adsorbate-free monoclinic HfO2(-111) surface, ordered monolayer of the phosphonic acid C11H25O4P (R-PO(OH)2 → RPO3H* + H*, R = 11-hydroxyundecyl, H* on a surface anion) by r2SCAN+rVV10 on rev-vdW-DF2 geometries (remark: not checked against measurements; a small difference, which magnifies errors; at one density or more, a proton has passed between the heads, so the equation gives their average form; at one density or more, protons moved, so the layer isn't quite the equation's product) => reaction energy per additional molecule as coverage goes from 2.29 to 4.58 nm⁻² (negative if favourable) -3.0 eV
gas-phase ion-pair formation e⁻ + Ge(SiMe3)Cl3 → GeCl3⁻ + SiMe3⁺ + e⁻ by PBE0-D3(BJ)//ωB97X-D3(BJ) (remark: not checked against measurements) => minimum energy thermochemically required for the reaction at 0 K 5.82 eV
a-Si3N4 with an areal density of 4.3 per nm² for NH2 and 4.3 per nm² for NH, reaction [C5H7O2]* + MoCp2H2 → H* + [C5H7O2]MoH(C5H5)2 (MoCp2H2 = bis(cyclopentadienyl)dihydridomolybdenum) at a full inhibitor layer of acetylacetone (enol) (bound by Hacac + NH2* → C5H7O2* + NH3; 3.4 per nm²), less one molecule per cell,, 1.16 nm² periodic slab model by HSE06-D3(BJ)//r2SCAN+rVV10 (remark: not checked against measurements; a higher saddle may lie on the way; a spectator ligand has slipped on or left its metal; an unconfirmed saddle; its edge-sharing tetrahedra may be unusually reactive; one patch of a glass that a learned potential made; the slab has a lower form) => transition-state energy relative to the separated reactants 4.16 eV, activation energy from the adsorbed state 4.93 eV
S substituting for Ti at the coincidence interface of C54 TiSi2(001) with Ta-terminated WC-type TaN(0001), substituting for Ti 0.5 Å from the interface plane, one solute atom per 1.38 nm², matched at 7:19 surface cells, rotated by 4.2°, TaN strained by -1.2% and -1.8%, with a the shortest axis and c the longest by r2SCAN meta-GGA (remark: not checked against measurements; an idealized interface, with no sites tried inside the TaN; the host has moments that may be an artifact; the solute relaxes over 1 Å off that site) => segregation energy relative to a substitutional site in bulk TiSi2 (negative = favorable segregation) -2.04 eV
bare Rh(111), Si atom (bonded to 2 Cl, and to 3 Rh of the surface) of intact adsorbed SiCl2, coverage 1.01 per nm² by RPBE ΔSCF on r2SCAN+rVV10 geometries (remark: not checked against measurements; at best metastable, as a reacted form is lower) => Si 2p3/2 chemical shift from silicon bonded to 2 Cl in the free SiCl2 molecule, vacuum-referenced by adding the adsorbate-free surface's work function -3.81 eV
amorphous indium gallium oxide with an atomic In:Ga ratio of 1:1, O atom (bonded to 1 In and 2 Ga; 3.22 Å from the defect) at an O vacancy holding one H (charge -1; as H on metal; the missing O was bonded to 2 In and 1 Ga; nearest metals In at 1.8 Å, In at 2.1 Å, Ga at 2.1 Å, In at 3.7 Å and Ga at 3.7 Å) by r2SCAN meta-GGA (remark: not checked against measurements; a learned potential made the glass; metals trap two of the electrons, and in HSE06 such forms are almost never as stable as charge +1; without the cell's charged background, about 0.2 eV higher per unit of positive charge; with the core hole its sign may differ) => initial-state O 1s binding energy relative to the average for oxygen in the defect-free film 0.22 eV, initial-state chemical shift of the O 1s XPS binding energy from the same atom's defect-free value 0.21 eV
amorphous TiO2 with 4.1 OH per nm², butanethiol adsorbed, 1.46 nm² cell by ωB97M-V//r2SCAN+rVV10 (remark: not checked against measurements; one patch of a glass that a learned potential made) => adsorption energy of the intact molecule, negative when bound -1.12 eV
wurtzite AlN with 33.3% In on the cation sublattice, (0001) thin film, -1% epitaxial strain, one Al32In16N48 SQS supercell, lowest unconstrained path found for ferroelectric switching of 48 f.u. by r2SCAN+rVV10 (remark: not checked against measurements) => polarization switching barrier 97.5 meV per formula unit
Mg and Ta co-doped wurtzite AlN (16.7% and 8.33% of cation sites, respectively), biaxially strained (-1%) (0001) film, single Al36Mg8Ta4N48 SQS, coherent polarization reversal through the layered hexagonal phase by DFT (PBEsol) (remark: not checked against measurements) => polarization switching barrier 357.0 meV per formula unit, relative energy of the reversed state (initial state = 0, dopants not redistributed) 6.4 meV per formula unit, spontaneous polarisation along c, taken as half the switched charge 131.3 μC/cm2
gaseous RhOF, name: fluorooxorhodium by ωB97M-V without VV10//ωB97X-D3(BJ) (remark: not checked against measurements) => isotropic static electronic polarizability 5.01 Å3
(Mg + Sb)-doped rutile TiO2 (8-f.u. cell, Ti sites substituted with 1 Mg and 2 Sb), stress-free Imm2 phase, lowest-energy configuration sampled, parent rutile axes ordered a ≤ b by r2SCAN+rVV10 (remark: not checked against measurements; the cell is polar, so this may be a frozen ferroelectric's response; undoped rutile TiO2 comes out much too soft; includes local shifts around the defects) => P_ionic from formal oxidation states 4.9 μC/cm2
dissociation of adsorbed Ti(CH3C(CH3)O) into adsorbed Ti and adsorbed CH3C(CH3)O on N/Ti-terminated TiN(100) by harmonic transition-state theory on RPBE//rev-vdW-DF2 => log10(k_f/s⁻¹) at 200 °C -7.3, log10(k_f/s⁻¹) at 300 °C -3.9, log10(k_f/s⁻¹) at 400 °C -1.4, log₁₀(k_−1/s⁻¹), reverse step, per site with θ = 1 for each reacting adsorbate, T = 300 °C 13.1
the fcc Cu(111) / one sheet of graphene / hcp Ru(0001) junction, listed from the bottom up, matched at 16:16:13 surface cells, strained by up to 1.8%, each crystal's close-packed rows turned from the last one's by 0° then 14°, taking the sheet's zigzag rows by LAK + Landauer transport (remark: the same calculation in r2SCAN missed its lab check on sharp joins of pure metals; an idealized interface) => resistance-area product 4.45 fΩ m², average reflection probability R for electrons incident from the lower Cu side 82.9 %, R̄ (incident from top Ru) 88.5 %, Landauer conductance per unit area 0.1925 ×10¹⁵ S/m²
OH-terminated α-cristobalite SiO2(101) with 4.9 single Si-OH groups per nm², band of the twist of CH2 bonded to C and Si (mixed with the rock of CH3 bonded to C; the higher in wavenumber of 2 such; one mode per cell) at the reacting site after the step O-H* + Si(nPr)(OMe)3 → O-Si(nPr)(OMe)2* + MeOH, slab model with a cell area of 1.6 nm² by DFT (PBEsol) (remark: not checked against measurements; the product may have lower forms) => infrared intensity per cell for polarization perpendicular to the surface 0.0 km/mol
Ge-doped InGaZnO4 (R3m, 11.1% of Ga sites substituted, 1.4×10²¹ cm⁻³), ordered uncharged dopants in a crystal with separate gallium and zinc layers, r2SCAN-optimized lattice of the undoped material, spin-orbit effects ignored by r2SCAN meta-GGA (remark: not checked against measurements) => Fermi energy E_F above the conduction-band minimum (CBM) 1.341 eV
the aqueous cleavage of the Si-Si bond of SiH(GeH3)(SiH3)-SiH3 (a cluster model of SiGe) by F⁻, 3 further explicit waters, etchant at 1 mol/L, associative path by PBE0-D3(BJ)/SMD//B3LYP-D4 (remark: this method missed its lab check; no saddle was found, so a constrained structure stands in for it) => ΔG_TS2 (Si-Si breaking, T = 25 °C, relative to the free reactants) 115.8 kJ mol⁻¹
4H-SiC, point defect Ir(Si), most stable geometry for each charge state by DD-r2SCAN (remark: not checked against measurements) => min eig(P_ij), elastic dipole tensor, q = -1, E_F − E_VBM = 0 (positive for expansion) 4.8 eV, elastic dipole tensor, middle principal component, q = -1, E_F at VBM, positive if the defect expands the lattice 10.5 eV, P_1 in the -1 charge state for E_F = E_v (elastic dipole principal values ordered P_1 ≥ P_2 ≥ P_3, positive for dilatation of the crystal) 15.7 eV
wurtzite AlN with Sc on 8.33% of the cation sites, (0001) film at +2% biaxial strain, one quasi-random Al44Sc4N48 cell by DFT (PBEsol) (remark: the same calculation in r2SCAN+rVV10 missed its lab check) => electromechanical coupling coefficient k_t² 18.2 %
amorphous Al2O3 film on amorphous InGaZnO4, O atom (bonded to 3 Al at 1.74 to 1.90 Å; 2.5 Å from the defect's centre; 5.1 Å into the amorphous Al2O3 from the interface) at an O vacancy (charge 0; 5.1 Å into the amorphous Al2O3 from the interface) in a stack by PBEsol ΔSCF on HSE06 geometries (remark: atoms' shifts narrowly missed their lab check; one small model of the interface; the band offset between the layers probably has the wrong sign) => O 1s core-level shift with respect to the mean binding energy in the interior of a-InGaZnO4 without the defect -0.01 eV, O 1s core-level shift in the initial-state approximation, relative to the average for atoms inside the amorphous InGaZnO4 in the absence of the defect -1.12 eV, screening contribution to the O 1s binding-energy shift with respect to the average inside the a-InGaZnO4 without the defect 1.11 eV
the 180° domain wall on (100) in tetragonal PbTi0.917Zr0.083O3, one random arrangement of 180 sites by r2SCAN on r2SCAN+rVV10 geometries (remark: not checked against measurements; the walls aren't all flat) => domain-wall energy 196 mJ/m², mean DW migration barrier, planar wall, per step 106 mJ/m²
wurtzite GaN (P63mc), Sn on Ga's site next to a vacancy of N, net spin 0 μB at charge +2 and 1 μB at charge +1 by HSE06 hybrid DFT => mass-weighted lattice relaxation ΔQ between the +2 and +1 charge states 3.12 amu^½ Å, largest atomic displacement between the +2 and +1 charge states 0.20 Å
GaAs(110), with one OH on each top Ga and one H on each top As, etch step *Ga + *OH + HBr(g) → *Ga-Br + H2O(g) (HBr turning OH into H2O), in-plane supercell area: 1.35 nm2 by transition-state theory on r2SCAN+rVV10 (remark: not checked against measurements; a higher saddle may lie on the way; the saddle covers only a later part of the step; the surface is metastable, as it has a lower form) => log10 of the rate constant for crossing the barrier from the initial state, in s⁻¹, at 25 °C 10.6, log10 of the rate constant for crossing the barrier from the initial state, in s⁻¹, at 250 °C 11.3, log10 of the rate constant for crossing the barrier from the initial state, in s⁻¹, at 600 °C 11.6
polar orthorhombic (Pca21) HfO2 with Ti on 12.5% of the cation sites, (001) film at 0% biaxial strain, one quasi-random Hf28Ti4O64 cell by r2SCAN+rVV10 => mean Born dynamical charge of Ti 5.23 e, mean Born dynamical charge of Hf 5.26 e, mean Born dynamical charge of O -2.63 e
WC (P-6m2, hexagonal), freestanding 0.97-nm-diameter nanowire oriented along the [10-10] direction, W18C18 per period, 36 atoms in total by RPBE on rescaled r2SCAN geometries (remark: not checked against measurements) => excess energy with respect to bulk at 0 K 1.092 eV atom⁻¹, effective surface energy γ_eff at 0 K (excess energy per nominal area) 4.02 J/m2